We ran rev-vdW-DF2//r²SCAN+rVV10 on the reaction ZrCl* + F* + HCl(g) → ZrCl2* + HF(g) at a top Zr atom (originally bonded to 6 F) on β-ZrF4 (100) surface (1.54 nm² supercell) (remark: not checked against measurements) and found that its reaction energy of the ligand's uptake is 0.38 eV.

When a Ga atom (neighbours O at 1.87, 1.87 and 1.89 Å; nearest metal Ga at 3.19 Å; 1.9 Å from the defect) with the most spin in its sphere at an O vacancy (charge +1; the missing O was bonded to 1 In and 3 Ga; nearest metals Ga at 1.9 Å, Ga at 2.2 Å, Ga at 2.3 Å, In at 2.5 Å and Ga at 3.4 Å) in indium gallium oxide (amorphous, 1 In per 5 Ga) is calculated with HSE06 on r²SCAN geometries (remark: a learned potential made the glass; this form is never the stable one in HSE06), the N_s↑ − N_s↓ in the atom's PAW sphere is 0.113 electrons, the p-orbital spin population in the atom's PAW sphere is 0.082 electrons and the local d spin magnetization in the PAW sphere is 0.013 electrons.

We ran DFT-r2SCAN on Zn-W co-doped wurtzite GaN with 12.5% Zn and 4.17% W on the cation sites (zero stress, single Ga40Zn6W2N48 SQS, monodomain state) (remark: the same calculation in r2SCAN+rVV10 missed its lab check) and found that its piezoelectric strain coefficient d33 is 2.8 pm/V, its piezoelectric strain coefficient d31 is -1.4 pm/V, its piezoelectric strain coefficient d15 is -2.6 pm/V and its effective thin-film piezoelectric constant d33,f, clamped in plane, along c is 2.05 pm/V.

We ran rev-vdW-DF2 on Co(0001) with adsorbed AlCl (remark: this method missed its lab check on binding energies) and found that its adsorption free energy in the harmonic approximation at 200 °C and 10 Pa is -1.52 eV, its adsorption free energy in the harmonic approximation at 300 °C and 10 Pa is -1.29 eV and its adsorption free energy in the harmonic approximation at 400 °C and 10 Pa is -1.07 eV.

When Si–O bond hydrolysis of the low-k SiCOH model cluster Si(CH3)2(OH)-OSi(OH)3 in liquid water (neat H₂O, associative path, 3 added explicit H₂O) is calculated with ωB97M-V/SMD//B3LYP-D4 (remark: this method missed its lab check; in ωB97M-V/SMD it lies below a neighboring minimum, so is no barrier from that side), the G_rel of the 1st TS (Si–O formation with 2-fold H transfer, 25 °C, separated reactants as reference) is 117.5 kJ/mol and the ΔG(separated reactants → TS2) at 25 °C (H transfer) is 114.5 kJ/mol.

We ran DD-PBE0 on nitrogen incorporated in place of oxygen in an amorphous oxide of In, Ga and Zn in the atomic ratio 2:1:3 (at an O site originally bonded to In at 2.05 Å, Zn at 2.16 Å, In at 2.28 Å, In at 2.29 Å, Fermi level at the conduction band minimum, against ½N2 and ½O2) (remark: a learned potential made the glass; not checked against measurements, and a related check on crystals missed; a single hole may be bound too weakly; one site in one model) and found that its E_form, charge state 0 is 4.82 eV.

We ran DD-r²SCAN on the C-N pair (C_Si–N_i) in diamond cubic Si (space group Fd-3m) (lowest-energy configuration for each charge state) and found that its (+1/0) CTL above the VBM is 0.34 eV, its d(E_T − E_V)/dp, +1/0 level is -13 meV/GPa and its d(E_C − E_T)/dp, +1/0 level is -4 meV/GPa.

When a single Mo adatom on one layer of pseudomorphic Pd on Ru(0001) is calculated with RPBE (remark: the same calculation in r2SCAN+rVV10 missed its lab check on metal adatoms; functionals disagree on its spin; the added element's arrangement is assumed), the E_ads (vs. isolated atom, negative = bound) is -2.348 eV.

We ran rev-vdW-DF2 on CrB-type BV (space group Cmcm) (remark: not checked against measurements) and found that its ΔH_f is -0.86 eV per atom. In the lab, it shows a formation enthalpy of -138.49 kJ/mol (298 K).

We ran r²SCAN+rVV10 on a wurtzite AlN(0001) capacitor with shorted TiN(110) electrodes (t_FE = 8 cation layers, B1-TiN strained to the FE lattice, abrupt monodomain model, layer 1 at the interface P points away from) (remark: not checked against measurements; the electrode is strained by up to 6.0%) and found that its cation–anion polar displacement along the film normal in cation plane 7 is 0.56 Å and its cation–anion polar displacement along the film normal in cation plane 8 is 0.58 Å.

When the gas-phase dissociative ionization e⁻ + GaMe2(StBu) → GaMe2 + StBu⁺ (rearranged) + 2 e⁻ is calculated with B2GP-PLYP-D3(BJ)//ωB97X-D3(BJ) (remark: not checked against measurements), the thermodynamic energy threshold E_thr at 0 K is 10.00 eV.

We ran scalar-relativistic ωB97M-V on a pair of neutral Ca and Ag atoms in vacuum (ΔE = E_pair − ΣE_atom, lowest electronic state identified) (remark: not checked against measurements) and found that its interaction energy at a separation of 0.6 Å is 957.6 eV, its interaction energy at a separation of 0.7 Å is 551.9 eV, its interaction energy at a separation of 0.8 Å is 324.4 eV, its interaction energy at a separation of 0.9 Å is 199.0 eV, its interaction energy at a separation of 1 Å is 126.8 eV and its interaction energy at a separation of 1.1 Å is 82.81 eV.

When the reaction Ru(EtCp)(dmpd) → Ru(EtCp)* + dmpd* (Ru(EtCp)(dmpd) = (2,4-dimethylpentadienyl)(ethylcyclopentadienyl)ruthenium) at a full inhibitor layer of pyridine (bound by pyridine → C5H4N* + ½ H2; 4.5 per nm²), less one molecule per cell, on clean (100)-oriented TiN surface (surface cell area 1.78 nm²) is calculated with r²SCAN+rVV10 (remark: not checked against measurements; a structure isn't fully relaxed; from a constrained structure, not a true saddle; its electronic state is in doubt), the activation barrier from the adsorbed state is 7.22 eV.

When dissociative ionization of gaseous SnCl2Br into SnClBr + Cl⁺ + 2 e⁻ by electron impact is calculated with PBE0-D3(BJ)//ωB97X-D3(BJ) (remark: not checked against measurements), the thermodynamic energy threshold E_thr at 0 K is 14.94 eV.

We ran RPBE + harmonic transition-state theory on rescaled r²SCAN geometries and vibrations on migration of the C interstitial in Cu (space group Fm-3m) (remark: the same calculation in r2SCAN missed its lab check on diffusivities) and found that its log10 diffusivity (m²/s, T = 100 °C) is -19.7, its log10 diffusivity (m²/s, T = 400 °C) is -13.4, its log10 diffusivity (m²/s, T = 800 °C) is -10.5, its apparent activation energy of the diffusion coefficient at 400 °C is 1.05 eV and its log₁₀[D₀/(m² s⁻¹)] at 400 °C is -5.6.

We ran ωB97X-D3(BJ) on the transition state of the gas-phase addition VOCl3 + SiH4 → VH(SiH3O)Cl3 (singlet path) and found that its distance between the Si and H atoms of the bond being broken is 1.83 Å, its Mayer bond order of the breaking Si–H bond is 0.29, its forming V–H bond length is 1.64 Å, its Mayer bond order of the developing vanadium–hydrogen bond is 0.63, its forming Si–O bond length is 1.95 Å and its Mayer bond order of the developing silicon–oxygen bond is 0.55.

When the 96 O atoms in melt-quenched amorphous InGaZnO4 (quench rate 3 K/ps) (sample 7, generated by quenching, no defect introduced) is calculated with r²SCAN with semicore states (remark: such values missed their lab check; a learned potential made the glass), the avg. ¹⁷O QCC magnitude (C_Q, all sites) is 3.66 MHz, the mean absolute ¹⁷O C_Q of the 47 OM3 sites (M = metal) is 4.83 MHz and the mean absolute ¹⁷O C_Q of the 47 OM4 sites (M = metal) is 2.53 MHz.

When acetic acid adsorbed on a free monolayer of h-BN (non-dissociative adsorption, θ = 0.74 nm⁻²) is calculated with r²SCAN+rVV10 (remark: not checked against measurements), the E_slab+ads − E_slab − E_ads,free is -0.32 eV.

When InGaZnO4:H (R3m, 2.78% substitution on the O site, [H] = 1.4×10²¹ cm⁻³) (crystal with Ga and Zn in separate layers, periodic array of neutral dopants, site beside 1 Ga and 3 Zn, at the undoped r2SCAN lattice, lowest competing form, moved to the site beside 1 Zn and 3 In, site symmetry m) is calculated with DFT-r2SCAN (remark: not checked against measurements), the energy relative to the preferred form with site symmetry m is 0.44 eV, the mean H nearest-neighbour bond length is 2.222 Å, the smallest first-neighbour distance around hydrogen is 1.773 Å, the largest distance from H to a nearest neighbor is 2.377 Å and the H offset from the regular lattice position is 0.17 Å.

We ran PBE0-D3(BJ) on the gas-phase reaction BCl2(NCO) → BCl2 + NCO and found that its B-N bond length to the leaving ligand in the reactant is 1.405 Å, its Σ(Wiberg-Mayer bond orders) to the leaving ligand is 1.10, its relaxed bond stiffness (inverse compliance) of the bond being cleaved is 537 N/m, its net Bader charge on the leaving group in the reactant is -0.78 e and its electronic bond dissociation energy without fragment relaxation is 566 kJ/mol.

When the reaction O-H* + TiCl4 → O-TiCl3* + HCl on amorphous Al2O3 with 7.2 OH/nm² (surface cell area 1.11 nm²) is calculated with ωB97M-V//r²SCAN+rVV10 (remark: r2SCAN+rVV10 missed its lab check on barriers; one patch of a glass that a learned potential made; other bonds change too; the slab has a lower form), the activation barrier from the adsorbed state is 0.59 eV and the saddle-point energy relative to the isolated reactants is -1.12 eV.

When Ge-H cleavage by OH⁻(aq) in GeH3-H (3 additional explicit water molecules, 1 M etchant, associative mechanism) is calculated with ωB97M-V/C-PCM//B3LYP-D4 (remark: this method missed its lab check; no saddle was found, so a constrained structure stands in for it), the ΔG of TS2 vs. separated reactants (Ge–H cleavage, 25 °C) is 116.2 kJ/mol.

When the gas-phase dissociative electron attachment e⁻ + Hacac → acac⁻ + H (parent molecule: acetylacetone (enol), acac: the neutral radical of the acetylacetonato ligand) is calculated with PBE0-D3(BJ)//ωB97X-D3(BJ) (remark: not checked against measurements), the thermodynamic energy threshold E_thr at 0 K is 1.31 eV.

When the initial uptake of bis(ethylcyclopentadienyl)ruthenium after the inhibitor 2,2,6,6-tetramethyl-3,5-heptanedione (enol) (100 Pa; a layer with a one-molecule gap in each cell wherever it stays) on bare Ru(0001) versus methylated amorphous SiO2 (a model of SiOCH), with 2.8 Si-CH3 and 1.4 OH per nm² (precursor at 10 Pa) is calculated with transition-state theory on r²SCAN+rVV10 (no better than guessing on published processes) (remark: this method missed its lab check on sticking probabilities; first steps on ideal surfaces, not a film's selectivity; one patch of a glass that a learned potential made; the slab may have a lower form; this approach missed its lab check on selectivity; uptake on Ru(0001) is rough; uptake on SiOCH may be too high), the decadic logarithm of the uptake rate ratio r(Ru(0001))/r(SiOCH) at 250 °C is 18.6 and the decadic logarithm of the uptake rate ratio r(Ru(0001))/r(SiOCH) at 350 °C is 15.4.